* gallium ruthenium oxide GaRuO$_4$ in P2$_1$/c: r2SCAN shifted to the HSE06 gap refractive index at long wavelengths 2.90, electronic permittivity 8.43, refractive index at 589 nm 3.95, birefringence at long wavelengths 0.237, birefringence at 589 nm 0.996, onset of direct absorption at 1 per μm 1.85 eV
* rubidium sodium lead oxide Rb$_3$NaPbO$_4$ in P2$_1$/c: r2SCAN shifted to the HSE06 gap refractive index at long wavelengths 1.78, electronic permittivity 3.16, refractive index at 589 nm 1.85, birefringence at long wavelengths 0.020, birefringence at 589 nm 0.024, Abbe number 12
* MgTaOsAl intermetallic in F-43m: r2SCAN shifted to the HSE06 gap refractive index at long wavelengths 4.47, electronic permittivity 20.0, refractive index at 589 nm 6.49, onset of direct absorption at 1 per μm 1.83 eV, theoretical onset above band gap 0.77 eV, onset of direct absorption at 10 per μm 1.88 eV
* Bi2GaSe4Cl in C2/m: r2SCAN+rVV10 shifted to the HSE06 gap refractive index at long wavelengths 3.35, electronic permittivity 11.2, refractive index at 589 nm 4.09, birefringence at long wavelengths 0.296, birefringence at 589 nm 0.532, onset of direct absorption at 1 per μm 1.87 eV
* Li6NiBr8 in Fm-3m: r2SCAN+U shifted to the HSE06 gap refractive index at long wavelengths 1.84, electronic permittivity 3.37, refractive index at 589 nm 1.87, Abbe number 31, onset of direct absorption at 1 per μm 3.92 eV, theoretical onset above band gap 0.21 eV
* sodium bismuth oxide Na$_5$BiO$_5$ in C2/m: r2SCAN shifted to the HSE06 gap refractive index at long wavelengths 1.85, electronic permittivity 3.41, refractive index at 589 nm 1.95, birefringence at long wavelengths 0.027, birefringence at 589 nm 0.032, onset of direct absorption at 1 per μm 2.94 eV
* sodium platinum sulfide Na$_2$PtS$_3$ in C2/m: r2SCAN shifted to the HSE06 gap refractive index at long wavelengths 2.75, electronic permittivity 7.56, refractive index at 589 nm 3.25, birefringence at long wavelengths 0.319, birefringence at 589 nm 0.585, onset of direct absorption at 1 per μm 2.31 eV
* potassium sodium osmium oxide KNaOsO$_4$ in I-4: r2SCAN shifted to the HSE06 gap refractive index at long wavelengths 1.80, electronic permittivity 3.25, refractive index at 589 nm 1.88, birefringence at long wavelengths 0.270, birefringence at 589 nm 0.315, Abbe number 9.2
* ZrP$_2$O$_7$ in P2$_1$/c: r2SCAN shifted to the HSE06 gap refractive index at long wavelengths 1.61, electronic permittivity 2.60, refractive index at 589 nm 1.63, birefringence at long wavelengths 0.021, birefringence at 589 nm 0.023, Abbe number 51
* Y2Bi4S9 in P-3c1: r2SCAN+rVV10 shifted to the HSE06 gap refractive index at long wavelengths 3.01, electronic permittivity 9.08, refractive index at 589 nm 3.44, birefringence at long wavelengths 0.042, birefringence at 589 nm 0.004, onset of direct absorption at 1 per μm 2.53 eV
* Rb2Pt(CN)4 in Imma: r2SCAN shifted to the HSE06 gap refractive index at long wavelengths 1.70, electronic permittivity 2.89, refractive index at 589 nm 1.74, birefringence at long wavelengths 0.173, birefringence at 589 nm 0.149, Abbe number 19
* hexagonal TlNiF3 in P63/mmc: r2SCAN+U shifted to the HSE06 gap refractive index at long wavelengths 1.81, electronic permittivity 3.28, refractive index at 589 nm 1.84, birefringence at long wavelengths 0.001, birefringence at 589 nm 0.001, Abbe number 36